We ran r2SCAN on BaCa3Se4 in P4/mmm (at 2 GPa) (remark: without LO-TO splitting) and found that its highest zone-center phonon is 242 cm⁻¹. When As2BGa3Sb2 in Pmm2 is calculated with HSE06, the calculated band gap is 0.3 eV. When BaMg2O8Sb2 in R-3 (cell parameters taken from BaMg2As2O8) is calculated with HSE06, the calculated smallest direct gap is 4.112 eV. When AsLiO4Zn in I-4 is calculated with HSE06, the calculated band gap is 5.2 eV. When AsCuIn2S2 in I-4m2 is calculated with vdW-DF2, the calculated band gap is 0.0 eV. When Ca2PtAu5Al4 in Cmmm is calculated with HSE06 (remark: doubtful), the density of states within about 0.4 eV of the Fermi level is 0.344 states/eV per atom. We ran PET-OMat-S (machine-learned potential) on MgZrRuRh in F-43m and found that its volume is 16 Å³ per atom. We ran HSE06 on ordered In0.5Ga0.5As0.5P0.25Sb0.25 in Cmm2 and found that its calculated band gap is 0.5 eV. We ran r2SCAN on RbYIn2Cl6 in R3 (remark: without LO-TO splitting) and found that its highest zone-center phonon is 260 cm⁻¹. We ran r2SCAN+SOC on Zr3InB in Pm-3m and found that its volume is 20 Å³ per atom. When AuRh3Ta4 in I4/mmm is calculated with r2SCAN, the density is 16.02 g/cm³, the mean distance to the nearest neighbour is 2.823 Å, the lattice constant a is 5.655 Å, the lattice constant c is 7.972 Å, the mean distance from Rh to its 12 nearest neighbours is 2.824 Å and the mean distance from Au to its 12 nearest neighbours is 2.824 Å. When ClI5SnZr in P1 is calculated with CAM-B3LYP, the shear modulus (Hill average) is 3.89 GPa, the Young's modulus (Hill average) is 9.29 GPa, the Poisson's ratio (Hill average) is 0.196, the longitudinal speed of sound in a polycrystal is 1.588 km/s, the transverse speed of sound in a polycrystal is 0.977 km/s and the elastic Debye temperature is 90.34 K. We ran MACE-MPA-0 (machine-learned potential) on Pt4Zn in I4/m and found that its elastic constant C44 is 73.09 GPa, its Poisson's ratio (Hill average) is 0.378, its longitudinal speed of sound in a polycrystal is 3.942 km/s, its transverse speed of sound in a polycrystal is 1.746 km/s and its elastic Debye temperature is 236.5 K. When Cu4LiNb in F-43m is calculated with optB86b-vdW, the density of states within about 0.2 eV of the Fermi level is 0.705 states/eV per atom. When calcium metatantalate in P4/mmm is calculated with PBEsol, the density is 6.844 g/cm³, the mean distance to the nearest neighbour is 2.035 Å, the lattice constant a is 3.913 Å, the lattice constant c is 7.890 Å and the mean distance from the Ca site to its 12 nearest neighbours is 2.687 Å. We ran PBEsol on CsGaCdBr6 in P312 (remark: doubtful) and found that its hole mass (harmonic mean over directions) is 1.917 m_e. We ran PET-MAD-S 1.6 (machine-learned potential) on Al4CuIr in P4/mcc and found that its formation energy is -0.4 eV per atom. When RbLiI2 in Cmcm is calculated with MACE-MPA-0 (machine-learned potential), the formation energy is -1.5 eV per atom. We ran PBEsol on CuIn2 in Fm-3m and found that its density of states within about 0.2 eV of the Fermi level is 0.338 states/eV per atom, its mean Fermi velocity is 12.71 10⁵ m/s, its shear modulus (Hill average) is 32.17 GPa, its Young's modulus (Hill average) is 83.80 GPa, its elastic constant C11 is 112.0 GPa and its elastic constant C12 is 50.11 GPa. When Ga5N4P in Imm2 is calculated with evGW0@r2SCAN, the calculated band gap is 1.1 eV. When AlLaSn in P63/mmc is calculated with r2SCAN, the volume is 27 Å³ per atom. When Nb4Rh4SbSn3 in P-43m (-1% equibiaxial strain in (111)) is calculated with r2SCAN, the volume is 19 Å³ per atom. We ran LDA on LiTa2 in P2_1/m (at 15 GPa) and found that its density of states within about 0.2 eV of the Fermi level is 0.773 states/eV per atom. When ordered Mg0.5Hg0.5GeAs2 in I-4 is calculated with PBEsol, the volume is 25 Å³ per atom.